Simulation summary

When the aqueous cleavage of the Al-Sb bond of Al(OH)2(H2O)-SbH2 (a cluster model of AlSb) by H3PO4 (3 further explicit waters, etchant at 1 mol/L, a path on which the metal first binds the new group) is calculated with ωB97M-V/SMD//B3LYP-D4 (remark: this method missed its lab check; the metal has fewer neighbors than in many solids, so may react far more easily than its film; the metal may hold too few waters; ωB97M-V's barriers on metals are below measured ones), the ΔG‡ component at 25 °C from the electronic energy in vacuum is -14.9 kJ/mol, the implicit-solvent correction to the activation free energy at 25 °C is 40.6 kJ/mol, the zero-point vibrational energy (ZPVE) contribution to the Gibbs energy of activation at 25 °C is 3.6 kJ/mol, the thermal contribution to the activation enthalpy (excluding zero-point energy) at 25 °C is -2.3 kJ/mol and the entropic contribution (−TΔS‡) to the Gibbs free energy of activation at 25 °C is 7.4 kJ/mol.

When the aqueous cleavage of the Si-Si bond of SiH3-SiH3 (a cluster model of silicon) by water (4 further explicit waters, in pure water, associative path) is calculated with ωB97M-V/SMD//B3LYP-D4 (remark: this method missed its lab check), the ΔG‡ component at 25 °C from the electronic energy in vacuum is 139.2 kJ/mol, the implicit-solvent correction to the activation free energy at 25 °C is -59.0 kJ/mol, the zero-point vibrational energy (ZPVE) contribution to the Gibbs energy of activation at 25 °C is 3.1 kJ/mol, the thermal contribution to the activation enthalpy (excluding zero-point energy) at 25 °C is -1.5 kJ/mol and the entropic contribution (−TΔS‡) to the Gibbs free energy of activation at 25 °C is 45.2 kJ/mol.

We ran ωB97M-V/SMD//B3LYP-D4 on Si–O bond cleavage in SiF3-OSi(OH)F2 (a cluster model of SiO2) by HF2⁻ in aqueous solution (3 further explicit waters, etchant at 1 mol/L, associative path) (remark: this method missed its lab check) and found that its ΔG‡ component at 25 °C from the electronic energy in vacuum is 16.9 kJ/mol, its implicit-solvent correction to the activation free energy at 25 °C is 20.6 kJ/mol, its zero-point vibrational energy (ZPVE) contribution to the Gibbs energy of activation at 25 °C is -11.5 kJ/mol, its thermal contribution to the activation enthalpy (excluding zero-point energy) at 25 °C is 0.7 kJ/mol and its entropic contribution (−TΔS‡) to the Gibbs free energy of activation at 25 °C is -1.2 kJ/mol.

We ran ωB97M-V/SMD//B3LYP-D4 on the aqueous cleavage of the Si-O bond of Si(OSiH3)2(O⁻)-OSiH3 (a cluster model of SiO2 in an alkali) by HF2⁻ (3 further explicit waters, etchant at 1 mol/L, associative path) (remark: this method missed its lab check; continuum solvation is poor at so high a charge) and found that its ΔG‡ component at 25 °C from the electronic energy in vacuum is 42.2 kJ/mol, its implicit-solvent correction to the activation free energy at 25 °C is 8.7 kJ/mol, its zero-point vibrational energy (ZPVE) contribution to the Gibbs energy of activation at 25 °C is -1.0 kJ/mol, its thermal contribution to the activation enthalpy (excluding zero-point energy) at 25 °C is -2.2 kJ/mol and its entropic contribution (−TΔS‡) to the Gibbs free energy of activation at 25 °C is 3.5 kJ/mol.

When the aqueous cleavage of the Si-Si bond of SiH(SiH3)F-SiH3 (a cluster model of silicon) by OH⁻ with N(CH3)4⁺ (3 further explicit waters, etchant at 1 mol/L, its parts already together, associative path) is calculated with ωB97M-V/SMD//B3LYP-D4 (remark: this method missed its lab check), the ΔG‡ component at 25 °C from the electronic energy in vacuum is 15.1 kJ/mol, the implicit-solvent correction to the activation free energy at 25 °C is 18.4 kJ/mol, the zero-point vibrational energy (ZPVE) contribution to the Gibbs energy of activation at 25 °C is -4.9 kJ/mol, the thermal contribution to the activation enthalpy (excluding zero-point energy) at 25 °C is -1.6 kJ/mol and the entropic contribution (−TΔS‡) to the Gibbs free energy of activation at 25 °C is 3.6 kJ/mol.

We ran ωB97M-V/SMD//B3LYP-D4 on the aqueous cleavage of the Sn-O bond of Sn(OH)F2-OSn(OH)3 (a cluster model of SnO2) by HCl (3 further explicit waters, etchant at 1 mol/L, its parts already together, a path on which the metal first binds the new group) (remark: this method missed its lab check; the metal has fewer neighbors than in many solids, so may react far more easily than its film; the metal may hold too few waters; ωB97M-V's barriers on metals are below measured ones; forms with a further bridge, which can be much lower, were left out) and found that its ΔG‡ component at 25 °C from the electronic energy in vacuum is 36.4 kJ/mol, its implicit-solvent correction to the activation free energy at 25 °C is 20.6 kJ/mol, its zero-point vibrational energy (ZPVE) contribution to the Gibbs energy of activation at 25 °C is -0.5 kJ/mol, its thermal contribution to the activation enthalpy (excluding zero-point energy) at 25 °C is -0.8 kJ/mol and its entropic contribution (−TΔS‡) to the Gibbs free energy of activation at 25 °C is 1.3 kJ/mol.

We ran ωB97M-V/SMD//B3LYP-D4 on aqueous-phase Si–N bond breaking by HF in silicon nitride modeled by the SiF3-NHSiH3 cluster (1 further explicit water, etchant at 1 mol/L, associative path) (remark: this method missed its lab check; rough, as its top isn't a saddle; ωB97M-V's Si-N barriers are far below those from measured etch rates) and found that its ΔG‡ component at 25 °C from the electronic energy in vacuum is 32.1 kJ/mol, its implicit-solvent correction to the activation free energy at 25 °C is 35.9 kJ/mol, its zero-point vibrational energy (ZPVE) contribution to the Gibbs energy of activation at 25 °C is -11.5 kJ/mol, its thermal contribution to the activation enthalpy (excluding zero-point energy) at 25 °C is 3.3 kJ/mol and its entropic contribution (−TΔS‡) to the Gibbs free energy of activation at 25 °C is -9.3 kJ/mol.

When the aqueous cleavage of the Sn-O bond of Sn(CH3)(OH)2-OSn(OH)2CH3 (a cluster model of a tin-oxo resist) by HF2⁻ with NH4⁺ (3 further explicit waters, etchant at 1 mol/L, its parts already together, a path on which the metal first binds the new group) is calculated with ωB97M-V/SMD//B3LYP-D4 (remark: this method missed its lab check; the metal has fewer neighbors than in many solids, so may react far more easily than its film; the metal may hold too few waters; ωB97M-V's barriers on metals are below measured ones; forms with a further bridge, which can be much lower, were left out), the ΔG‡ component at 25 °C from the electronic energy in vacuum is -59.8 kJ/mol, the implicit-solvent correction to the activation free energy at 25 °C is 85.9 kJ/mol, the zero-point vibrational energy (ZPVE) contribution to the Gibbs energy of activation at 25 °C is 3.1 kJ/mol, the thermal contribution to the activation enthalpy (excluding zero-point energy) at 25 °C is -1.7 kJ/mol and the entropic contribution (−TΔS‡) to the Gibbs free energy of activation at 25 °C is 4.2 kJ/mol.

We ran ωB97M-V/SMD//B3LYP-D4 on acid hydrolysis of the Sc–O bond in the Sc2O3 cluster model ScCl2(H2O)-OSc(OH)2(H2O) by aqueous H3O⁺ (3 further explicit waters, etchant at 1 mol/L, hydrolysis) (remark: this method missed its lab check; the metal has fewer neighbors than in many solids, so may react far more easily than its film; the metal may hold too few waters; ωB97M-V's barriers on metals are below measured ones; forms with a further bridge, which can be much lower, were left out) and found that its ΔG‡ component at 25 °C from the electronic energy in vacuum is 115.6 kJ/mol, its implicit-solvent correction to the activation free energy at 25 °C is -61.5 kJ/mol, its zero-point vibrational energy (ZPVE) contribution to the Gibbs energy of activation at 25 °C is 0.6 kJ/mol, its thermal contribution to the activation enthalpy (excluding zero-point energy) at 25 °C is -4.5 kJ/mol and its entropic contribution (−TΔS‡) to the Gibbs free energy of activation at 25 °C is 9.0 kJ/mol.

We ran ωB97M-V/SMD//B3LYP-D4 on the Si–F bond-breaking reaction in the aqueous acid hydrolysis of Si(OH)3-F by H3O⁺ (no further explicit waters, etchant at 1 mol/L, associative path) (remark: this method missed its lab check; with so few waters the barrier may be far off) and found that its ΔG‡ component at 25 °C from the electronic energy in vacuum is -19.8 kJ/mol, its implicit-solvent correction to the activation free energy at 25 °C is 126.6 kJ/mol, its zero-point vibrational energy (ZPVE) contribution to the Gibbs energy of activation at 25 °C is -4.2 kJ/mol, its thermal contribution to the activation enthalpy (excluding zero-point energy) at 25 °C is -2.6 kJ/mol and its entropic contribution (−TΔS‡) to the Gibbs free energy of activation at 25 °C is 40.1 kJ/mol.

We ran ωB97M-V/SMD//B3LYP-D4 on Si-Cl acid hydrolysis of Si(SiH3)3-Cl with H3O⁺ (halogen-etched Si cluster model, aqueous) (no further explicit waters, etchant at 1 mol/L, direct path with no adduct) (remark: this method missed its lab check; with so few waters the barrier may be far off) and found that its ΔG‡ component at 25 °C from the electronic energy in vacuum is 11.7 kJ/mol, its implicit-solvent correction to the activation free energy at 25 °C is 153.8 kJ/mol, its zero-point vibrational energy (ZPVE) contribution to the Gibbs energy of activation at 25 °C is -10.5 kJ/mol, its thermal contribution to the activation enthalpy (excluding zero-point energy) at 25 °C is -0.8 kJ/mol and its entropic contribution (−TΔS‡) to the Gibbs free energy of activation at 25 °C is 35.7 kJ/mol.

When the aqueous cleavage of the Si-C bond of Si(OH)-CH2 at a corner of the cage Si4(CH2)6, whose other corners bear H (a cluster model of SiC) by acid hydrolysis with H3O⁺ (3 further explicit waters, etchant at 1 mol/L, dissociative path) is calculated with ωB97M-V/SMD//B3LYP-D4 (remark: this method missed its lab check; probably too high, as the hydronium must stay beside the bond), the ΔG‡ component at 25 °C from the electronic energy in vacuum is 27.9 kJ/mol, the implicit-solvent correction to the activation free energy at 25 °C is 70.2 kJ/mol, the zero-point vibrational energy (ZPVE) contribution to the Gibbs energy of activation at 25 °C is 2.8 kJ/mol, the thermal contribution to the activation enthalpy (excluding zero-point energy) at 25 °C is -2.1 kJ/mol and the entropic contribution (−TΔS‡) to the Gibbs free energy of activation at 25 °C is 59.0 kJ/mol.